According to DFT-r2SCAN, rhombohedral Cs₂Ag₃Bi₂ (R3̄m, rhombohedral) has a calculated band gap of 0.0 eV.